formula, system, functional, remark, result
"ZnMe2 adsorbed on Si(100)-(2×1), with one H on each dimer atom", "coverage 0.85 per nm², intact", rev-vdW-DF2//r²SCAN+rVV10, "not checked against measurements; at best metastable, as a reacted form is lower in r2SCAN+rVV10", adsorption energy (negative if bound) -0.33 eV
"atomic H adsorbed on fluorinated anatase TiO2(001), with 4.7 terminal F per nm²", coverage 0.78 per nm², rev-vdW-DF2//r²SCAN+rVV10, "not checked against measurements; a self-trapped state could be lower; the gap nearly closes, so it's sensitive to the cell and method; distant slab atoms move, so it may depend on the cell's size; the real surface's reconstruction is left out", "adsorption energy (negative if bound) -2.09 eV; adsorption energy per half H₂ molecule consumed, free H₂ as reference 0.34 eV"
"atomic F adsorbed on bare WC(0001), ending in W", coverage 1.14 per nm², RPBE, the same calculation in r2SCAN+rVV10 missed its lab check, "adsorption energy (negative if bound) -4.66 eV; adsorption energy per half F₂ molecule consumed, free F₂ as reference -3.68 eV"
"RuCpEt(CO)2 adsorbed on 4H-SiC(0001), with one OH on each top Si atom", "coverage 1.02 per nm², intact", ωB97M-V//r²SCAN+rVV10, not checked against measurements; an idealized termination, adsorption energy (negative if bound) -0.70 eV
Al(hfac)(CH3)2 adsorbed on Al-terminated θ-CuAl2(001), hfac: hexafluoroacetylacetonate, optB88-vdW//rev-vdW-DF2, the same calculation in rev-vdW-DF2 missed its lab check, "adsorption energy E_ads (negative = bound) -2.75 eV; formation energy (reference states: Al(s), CH₄(g), H₂O(g), HF(g), H₂(g)) 5.91 eV"
"SiMe3Cl adsorbed on hydroxylated monoclinic ZrO2(-111), with 4.5 bridging OH per nm²", "coverage 0.75 per nm², intact", rev-vdW-DF2//r²SCAN+rVV10, "not checked against measurements; at best metastable, as a reacted form is lower in r2SCAN+rVV10", adsorption energy (negative if bound) -0.56 eV
"SiMe3(NMe2) adsorbed on fluorinated bixbyite In2O3(111), with 3.4 bridging F per nm²", "coverage 0.56 per nm², intact", r²SCAN+rVV10, not checked against measurements, adsorption energy (negative if bound) -1.38 eV
HNMe2 adsorbed on α-cristobalite SiO2(101) with 2.4 OSiMe3 and 2.4 OH per nm², "coverage 0.61 per nm², intact", r²SCAN+rVV10, "not checked against measurements; distant slab atoms move, so it may depend on the cell's size; one of several forms of this termination", adsorption energy (negative if bound) -0.69 eV
MoO₂Cl* on tetragonal MoSi₂(110) (Mo/Si termination), -, RPBE//rev-vdW-DF2, the same calculation in rev-vdW-DF2 missed its lab check, "adsorption energy E_ads (negative = bound) -2.99 eV; formation energy ΔEf with respect to solid molybdenum and gaseous HCl, H₂O and H₂ -1.69 eV"
ZnEt2 adsorbed on bare C54-TiSi2(001), "coverage 0.64 per nm², intact", rev-vdW-DF2, "not checked against measurements; the thin slab distorts; the surface is metastable, as it has a lower form", adsorption energy (negative if bound) -1.99 eV
Al(C₂H₅)I₂ surface species on an Al₃Ti(110) slab with aluminum termination, -, rev-vdW-DF2, this method missed its lab check, "adsorption energy E_ads (negative = bound) -2.07 eV; formation energy ΔEf with respect to solid aluminum and gaseous CH₄, HI and H₂ -2.61 eV"
CH₃NC(CH₃)NCH₂ surface species on a RuAl(100) slab with aluminum termination, -, optB88-vdW//rev-vdW-DF2, the same calculation in rev-vdW-DF2 missed its lab check, "adsorption energy E_ads (negative = bound) -3.54 eV; formation energy taking CH₄(g), NH₃(g) and H₂(g) as reference states 2.48 eV"
H2O adsorbed on bare amorphous Al2O3, "coverage 0.90 per nm², intact", ωB97M-V//r²SCAN+rVV10, "not checked against measurements; one small patch, and a learned potential made the glass; at best metastable, as a reacted form is lower in r2SCAN+rVV10", adsorption energy (negative if bound) -1.31 eV
SiHMe3 adsorbed on bare Ru(0001), "coverage 0.99 per nm², intact", r²SCAN+rVV10, "this method missed its lab check; at best metastable, as a reacted form is lower in r2SCAN+rVV10", adsorption energy (negative if bound) -0.57 eV
H₂O on the bare platinum (111) surface, "coverage 0.94 per nm², intact", RPBE, the same calculation in r2SCAN+rVV10 missed its lab check, adsorption energy (negative if bound) -0.05 eV
EtNH2 adsorbed on bare Rh(111), "coverage 1.01 per nm², intact", r²SCAN+rVV10, this method missed its lab check, adsorption energy (negative if bound) -1.58 eV
PH₃ on bare C-type (bixbyite) Y₂O₃(111), "coverage 0.52 per nm², intact", HSE06-D3//r²SCAN+rVV10, not checked against measurements, adsorption energy (negative if bound) -0.74 eV
"SiHCl3 adsorbed on Mo(110), with half a layer of O in threefold hollows (2×1)", "coverage 0.89 per nm², intact", r²SCAN+rVV10, "not checked against measurements; at best metastable, as a reacted form is lower in r2SCAN+rVV10", adsorption energy (negative if bound) -0.56 eV
CH₃C(CH₂)NCCH₂ surface species on a CoSi₂(111) slab with silicon termination, -, optB88-vdW//rev-vdW-DF2, the same calculation in rev-vdW-DF2 missed its lab check, "adsorption energy E_ads (negative = bound) -2.29 eV; formation energy taking CH₄(g), NH₃(g) and H₂(g) as reference states 5.09 eV"
NHNH_ads on iridium (111), -, RPBE//rev-vdW-DF2, the same calculation in rev-vdW-DF2 missed its lab check, "adsorption energy E_ads (negative = bound) -1.29 eV; formation energy (reference species: NH₃(g), H₂(g)) 1.96 eV"
AlMe2(OiPr) adsorbed on bare Ta(110), "coverage 0.81 per nm², intact", rev-vdW-DF2, "the same calculation in r2SCAN+rVV10 missed its lab check; counts from the monomer, though the vapour can be largely dimers; at best metastable, as a reacted form is lower in r2SCAN+rVV10", adsorption energy (negative if bound) -2.53 eV
H₂O on AlN(0001) terminated by a 3:1 mix of NH₂ and NH₃ on the top Al atoms, "coverage 1.00 per nm², intact", HSE06-D3//r²SCAN+rVV10, not checked against measurements; the slab has an unscreened polarization field, adsorption energy (negative if bound) -0.33 eV
HBr adsorbed on amorphous Si3N4 with 4.3 NH2 and 4.3 NH per nm², "coverage 0.86 per nm², intact", ωB97M-V//r²SCAN+rVV10, "not checked against measurements; one small patch, and a learned potential made the glass; the surface is metastable, as it has a lower form; at best metastable, as a reacted form is lower in r2SCAN+rVV10", adsorption energy (negative if bound) -0.33 eV
"AlMe3 adsorbed on fluorinated monoclinic HfO2(-111), with 18.3 F per nm²", "coverage 0.76 per nm², intact", rev-vdW-DF2//r²SCAN+rVV10, "not checked against measurements; partly dissociated, with a bond stretched by over 18%; counts from the monomer, though the vapour can be largely dimers; the surface is metastable, as it has a lower form; at best metastable, as a reacted form is lower in r2SCAN+rVV10; a bond of the surface opens", adsorption energy (negative if bound) -0.63 eV
H2O adsorbed on bare ZrN(100), "coverage 0.73 per nm², intact", r²SCAN+rVV10, this method missed its lab check; the program warned about an electronic state, adsorption energy (negative if bound) -0.81 eV
"PH₃ adsorbate on dimerized Si₀.₅Ge₀.₅(100), 2×1 reconstruction, every dimer atom carrying exactly one Cl", "coverage 0.82 per nm², intact", ωB97M-V//r²SCAN+rVV10, not checked against measurements; one random arrangement of the alloy, adsorption energy (negative if bound) -0.17 eV
Ge(100)-(2×1) with one Cl on each dimer atom and adsorbed GeH₄, "coverage 0.78 per nm², intact", ωB97M-V//r²SCAN+rVV10, not checked against measurements, adsorption energy (negative if bound) -0.16 eV
H2S adsorbed on a free monolayer of MoSe2, "coverage 0.66 per nm², intact", HSE06-D3//r²SCAN+rVV10, not checked against measurements, adsorption energy (negative if bound) -0.26 eV
HBr surface species on a NbSi₂(101̄2) slab with silicon termination, -, r²SCAN+rVV10//rev-vdW-DF2, the same calculation in rev-vdW-DF2 missed its lab check, adsorption energy E_ads (negative = bound) -0.28 eV
O3 adsorbed on bare Co(0001), "coverage 1.19 per nm², intact", r²SCAN+rVV10, "this method missed its lab check; at best metastable, as a reacted form is lower in r2SCAN+rVV10", adsorption energy (negative if bound) -3.15 eV
"HCOOH adsorbed on the clean NiSi(010) surface, indexed in the Pnma setting with b shortest", "coverage 0.89 per nm², intact", rev-vdW-DF2, "not checked against measurements; the thin slab distorts; the surface is metastable, as it has a lower form", adsorption energy (negative if bound) -1.60 eV
"RuO₄/monolayer WSe₂, freestanding", "coverage 0.66 per nm², intact", RPBE-D3//r²SCAN+rVV10, "not checked against measurements; the gap nearly closes, so it's sensitive to the cell and method", adsorption energy (negative if bound) -0.56 eV